DFT results

We ran r2SCAN+rVV10 on CsGeSbTe3 (P21/m) and found that its effective mass of electrons along the crystallographic b axis is 0.12 m0, its effective mass m_n* for electrons 3° away from the a axis is 0.85 m0 and its electron mass 3° off the ab-plane normal is 5.0 m0.
We ran r²SCAN on tetragonal niobium ruthenium silicide (NbRu₃Si₂) (#123) and found that its nearest-neighbour Ru–Si distance is 2.47 Å and its nearest-neighbour Nb–Ru distance is 2.79 Å.
We ran r²SCAN on monoclinic intermetallic HfMo₂Mn₉ (#8) and found that its magnetisation μ_0M is 0.28 T and its electron spin polarisation at ε_F is 9 %.
We ran HSE on C14H10Ag2N2O9 (C2/c) and found that its computed band-gap energy is 3.34 eV.
We ran r²SCAN on tetragonal MgTi₂CrIr₂Al₂ (#115) and found that its EFG V_zz (Al) is -0.74 ×10²¹ V/m², its quadrupole asymmetry parameter for aluminum is 0.83, its magnitude of e²qQ/h at the Al site is 2.64 MHz and its highest nuclear quadrupole resonance frequency of aluminum is 0.717 MHz.
When orthorhombic silver manganese tin telluride (Ag₂MnSnTe₄) (#31) is calculated with r2SCAN+rVV10 shifted to the HSE06 gap, the computed offset of the absorption onset above the band gap is 0.11 eV, the direct absorption onset at α = 10 μm⁻¹ is 1.52 eV, the direct-transition absorption coefficient α(589 nm) is 12 per μm and the maximum theoretical PV efficiency for a 0.5-micrometer-thick absorber (direct absorption only) is 28.8 %.
We ran r²SCAN on tetragonal intermetallic Rh₂PtIn (#123) and found that its atomic volume is 15.4 Å^3/atom.
We ran HSE on monoclinic rubidium barium protactinium oxide (Rb₃Ba₂PaO₆) (#12) and found that its computed band-gap energy is 4.53 eV.